B3LYP-D4/C-PCM predicts that the second transition state in the aqueous cleavage of the Zn-O bond of Zn(OH)(H2O)2-OZn(OH)(H2O)2 (a cluster model of an oxide of In, Ga, Zn or Sn, such as IGZO or ITO) by HO2⁻ (keeping its O-O bond) (3 further explicit waters, etchant at 1 mol/L, a path on which the metal first binds the new group; at this point: Zn-O breaks) has a Zn(central)–O(leaving) bond length of 2.856 Å and an absolute value of the imaginary frequency of 64 cm^-1.
HSE06 gives O substitutional at the S site of freestanding single-layer 1T-PtS₂ a ground-state charge for electron chemical potential at midgap of 0.00 e and a q of the only stable charge state of 0.00 e.